Simulation summary

Crystal; System; Method; Remark; Isotropic ¹⁷O hyperfine coupling [MHz]; Principal ¹⁷O hyperfine value (smallest in size) [MHz]; Principal ¹⁷O hyperfine value (middle in size) [MHz]; Principal ¹⁷O hyperfine value (largest in size) [MHz]
amorphous InGaZnO4 of low density (5.24 g/cm³); "O atom (neighbours Zn at 1.92 Å (which has 4 O), Zn at 1.99 Å (4 O), In at 2.03 Å (4 O), Zn at 2.32 Å (4 O); 3.57 Å from the defect) at an O vacancy holding one H (charge 0; as H on metal; the missing O was bonded to 2 In and 2 Zn; nearest metals In at 1.8 Å, In at 2.2 Å, Zn at 2.3 Å, Zn at 2.5 Å and Ga at 4.0 Å)"; LAK on r2SCAN geometries; "not checked against measurements; a learned potential made the glass; this form is never the stable one in HSE06"; -48.1; -37.9; -38.3; -68.1
non-crystalline In–Ga–Zn oxide with [In]:[Ga]:[Zn] = 1:3:2; "O atom (neighbours Ga at 1.78 Å (which has 3 O), Ga at 1.90 Å (5 O), In at 2.35 Å (5 O); 3.76 Å from the defect) at an O vacancy holding one H (charge 0; as H on metal; the missing O was bonded to 1 In, 1 Ga and 1 Zn; nearest metals Zn at 1.9 Å, In at 2.2 Å, Ga at 2.9 Å, Zn at 3.3 Å and Zn at 3.7 Å)"; LAK on r2SCAN geometries; "not checked against measurements; a learned potential made the glass; this form is never the stable one in HSE06"; -19.7; -9.2; -9.4; -40.6
non-crystalline In–Ga–Zn oxide with [In]:[Ga]:[Zn] = 1:3:6; "O atom (neighbours Ga at 1.85 Å (which has 4 O), Zn at 1.89 Å (2 O), Zn at 1.90 Å (4 O); 3.25 Å from the defect) at an O vacancy holding one H (charge 0; as H on metal; the missing O was bonded to 1 Ga and 3 Zn; nearest metals Zn at 1.6 Å, Zn at 1.7 Å, Zn at 1.8 Å, Zn at 3.5 Å and Zn at 3.5 Å)"; LAK on r2SCAN geometries; "not checked against measurements; a learned potential made the glass; this form is never the stable one in HSE06"; -52.7; -43.4; -43.7; -70.9
amorphous gallium-zinc oxide (1:5 Ga:Zn); "O atom (neighbours Ga at 1.88 Å (which has 3 O), Zn at 2.03 Å (4 O), Zn at 2.04 Å (4 O), Zn at 2.10 Å (4 O); 3.47 Å from the defect) at an O vacancy holding one H (charge 0; as H on metal; the missing O was bonded to 1 Ga and 3 Zn; nearest metals Ga at 1.7 Å, Zn at 2.0 Å, Zn at 2.0 Å, Zn at 2.2 Å and Zn at 3.1 Å)"; r²SCAN; "not checked against measurements; a learned potential made the glass; this form is never the stable one in HSE06"; -48.0; -36.2; -36.3; -71.4
amorphous In-Ga-Zn oxide (In:Ga:Zn = 4:2:3); "O atom (neighbours Ga at 2.05 Å (which has 5 O), In at 2.08 Å (5 O), In at 2.14 Å (4 O); 2.84 Å from the defect) at an O vacancy (charge +1; the missing O was bonded to 3 In; nearest metals In at 1.9 Å, In at 2.2 Å, In at 2.3 Å, Ga at 3.0 Å and Zn at 3.1 Å)"; HSE06 on r2SCAN geometries; "not checked against measurements; a learned potential made the glass; it may ionize in a larger cell; this form is never the stable one in HSE06"; -48.8; -38.2; -38.5; -69.7
amorphous gallium-zinc oxide (1:1 Ga:Zn); "O atom (neighbours Ga at 1.86 Å (which has 4 O), Ga at 1.88 Å (4 O), Ga at 1.92 Å (3 O); 3.09 Å from the defect) at an O vacancy (charge +1; the missing O was bonded to 2 Ga and 1 Zn; nearest metals Ga at 1.8 Å, Zn at 2.2 Å, Ga at 2.9 Å, Zn at 2.9 Å and Ga at 3.2 Å)"; r²SCAN; "not checked against measurements; a learned potential made the glass; this form is never the stable one in HSE06"; -51.1; -43.6; -43.9; -65.7
non-crystalline In–Ga–Zn oxide with [In]:[Ga]:[Zn] = 3:1:1; "O atom (neighbours Ga at 1.85 Å (which has 5 O), Zn at 2.06 Å (5 O), In at 2.11 Å (4 O), In at 2.20 Å (6 O); 3.52 Å from the defect) at an O vacancy holding one H (charge 0; as H on metal; the missing O was bonded to 3 In; nearest metals In at 2.0 Å, In at 2.1 Å, In at 2.1 Å, Ga at 3.5 Å and In at 3.8 Å)"; HSE06 on r2SCAN geometries; "not checked against measurements; a learned potential made the glass; it may ionize in a larger cell; this form is never the stable one in HSE06"; -108; -91.0; -92.0; -140
amorphous gallium-zinc oxide (5:1 Ga:Zn); "O atom (neighbours Ga at 1.87 Å (which has 4 O), Ga at 1.88 Å (4 O), Ga at 1.89 Å (4 O); 2.96 Å from the defect) at an O vacancy holding one H (charge 0; as H on metal; the missing O was bonded to 2 Ga and 1 Zn; nearest metals Ga at 1.8 Å, Zn at 2.0 Å, Ga at 2.2 Å, Ga at 2.6 Å and Ga at 2.8 Å)"; HSE06 on r2SCAN geometries; "not checked against measurements; a learned potential made the glass; this form is never the stable one in HSE06"; -97.0; -90.0; -90.0; -111
amorphous In-Ga-Zn oxide (In:Ga:Zn = 5:1:6); "O atom (neighbours Zn at 1.95 Å (which has 4 O), Zn at 2.06 Å (4 O), In at 2.14 Å (4 O), In at 2.24 Å (6 O); 2.94 Å from the defect) at an O vacancy (charge +1; the missing O was bonded to 2 In and 1 Ga; nearest metals Ga at 1.6 Å, In at 2.0 Å, Zn at 3.2 Å, Zn at 3.3 Å and In at 3.3 Å)"; HSE06 on r2SCAN geometries; "not checked against measurements; a learned potential made the glass; this form is never the stable one in HSE06"; -22.4; -11.6; -11.8; -43.9
non-crystalline In–Ga–Zn oxide with [In]:[Ga]:[Zn] = 3:1:2; "O atom (neighbours Zn at 1.99 Å (which has 4 O), In at 2.12 Å (4 O), In at 2.13 Å (6 O), In at 2.45 Å (6 O); 3.62 Å from the defect) at an O vacancy holding one H (charge 0; as H on metal; the missing O was bonded to 3 In and 1 Ga; nearest metals In at 2.0 Å, Ga at 2.1 Å, In at 2.2 Å, In at 2.3 Å and Zn at 3.2 Å)"; LAK on r2SCAN geometries; "not checked against measurements; a learned potential made the glass; it may ionize in a larger cell; this form is never the stable one in HSE06"; -65.0; -49.3; -49.6; -96.3
non-crystalline In–Ga–Zn oxide with [In]:[Ga]:[Zn] = 4:1:1; "O atom (neighbours Ga at 1.87 Å (which has 3 O), Zn at 2.00 Å (4 O), Ga at 2.03 Å (5 O), In at 2.25 Å (5 O); 2.85 Å from the defect) at an O vacancy (charge +1; the missing O was bonded to 1 In, 1 Ga and 2 Zn; nearest metals Ga at 1.8 Å, In at 2.3 Å, Zn at 2.3 Å, Zn at 2.5 Å and Zn at 3.4 Å)"; HSE06 on r2SCAN geometries; "not checked against measurements; a learned potential made the glass; it may ionize in a larger cell; this form is never the stable one in HSE06"; -48.4; -38.2; -38.5; -68.4
amorphous indium-zinc oxide (1:1 In:Zn); "O atom (neighbours In at 2.10 Å (which has 5 O), Zn at 2.11 Å (4 O), In at 2.17 Å (6 O), In at 2.25 Å (5 O); 2.44 Å from the defect) at an O vacancy holding two H (charge +1; as two H on metals; the missing O was bonded to 2 In and 1 Zn; nearest metals Zn at 1.8 Å, In at 2.1 Å, In at 2.2 Å, In at 3.2 Å and In at 3.4 Å)"; r²SCAN; "a learned potential made the glass; the structure isn't a minimum in HSE06; this form is never the stable one in HSE06"; -15.0; -2.6; -2.7; -39.7
amorphous Ga2O3; "O atom (neighbours Ga at 1.82 Å (which has 4 O), Ga at 1.86 Å (5 O), Ga at 2.29 Å (5 O); 2.46 Å from the defect) at an O vacancy (charge +1; the missing O was bonded to 3 Ga; nearest metals Ga at 1.7 Å, Ga at 2.0 Å, Ga at 2.8 Å, Ga at 3.1 Å and Ga at 3.4 Å)"; HSE06 on r2SCAN geometries; "not checked against measurements; a learned potential made the glass; it may ionize in a larger cell; this form is never the stable one in HSE06"; -75.0; -67.2; -67.4; -90.3
non-crystalline In–Ga–Zn oxide with [In]:[Ga]:[Zn] = 1:4:1; "O atom (neighbours Ga at 1.82 Å (which has 4 O), Ga at 1.93 Å (3 O), In at 2.18 Å (5 O); 3.2 Å from the defect) at an O vacancy (charge +1; the missing O was bonded to 1 In and 3 Ga; nearest metals Ga at 1.8 Å, Ga at 2.1 Å, Ga at 2.5 Å, In at 2.5 Å and Ga at 3.2 Å)"; r²SCAN; "not checked against measurements; a learned potential made the glass; this form is never the stable one in HSE06"; -60.8; -47.7; -48.3; -86.3
non-crystalline In–Ga–Zn oxide with [In]:[Ga]:[Zn] = 2:1:1; "O atom (neighbours Ga at 1.87 Å (which has 4 O), Zn at 1.96 Å (4 O), In at 2.20 Å (5 O); H at 2.24 Å; 2.24 Å from the defect) at an O vacancy holding two H (charge +1; as two H on metals; the missing O was bonded to 1 In, 1 Ga and 1 Zn; nearest metals Zn at 1.7 Å, Ga at 2.0 Å, In at 2.3 Å, Ga at 2.8 Å and Zn at 3.6 Å)"; LAK on r2SCAN geometries; "a learned potential made the glass; the structure isn't a minimum in HSE06; this form is never the stable one in HSE06"; -29.0; -11.5; -11.7; -63.9
amorphous In-Zn oxide (In:Zn = 1:3); "O atom (neighbours Zn at 1.96 Å (which has 4 O), Zn at 1.97 Å (4 O), Zn at 2.02 Å (5 O), Zn at 2.07 Å (5 O); 2.79 Å from the defect) at interstitial H (charge 0; as H on metal; nearest metals Zn at 1.7 Å, Zn at 1.8 Å, Zn at 2.5 Å, Zn at 2.8 Å and Zn at 2.8 Å)"; r²SCAN; "a learned potential made the glass; the structure isn't a minimum in HSE06; this form is never the stable one in HSE06"; -15.0; -2.5; -2.6; -39.8